{"compound": "tungsten impurity at the Σ5 (310)[001] symmetric tilt boundary in fcc iridium", "system": "substituted for Ir, areal solute concentration 1.07 atoms/nm²", "method": "PBEsol with spin–orbit coupling + Landauer transport", "remark": "the same calculation in r2SCAN missed its lab check on pure metals' clean boundaries; may not be converged", "added area-specific resistance vs. the undoped boundary [fΩ m²]": 0.040, "Sharvin-corrected specific resistance [fΩ m²]": 0.865, "average reflection probability R [%]": 62.8, "areal Landauer conductance [×10¹⁵ S/m²]": 0.7259}
{"compound": "interstitial F at the (112)[1-10] symmetric tilt grain boundary in C11b MoSi2", "system": "number of solute atoms per unit GB area = 1.22 nm⁻²", "method": "LAK + Landauer transport", "remark": "the same calculation in r2SCAN missed its lab check on pure metals' clean boundaries; may not be converged; sensitive to the cell, as the crystal has few channels", "added area-specific resistance vs. the undoped boundary [fΩ m²]": -6.3, "Sharvin-corrected specific resistance [fΩ m²]": 9.98, "average reflection probability R [%]": 53.7, "areal Landauer conductance [×10¹⁵ S/m²]": 0.05380}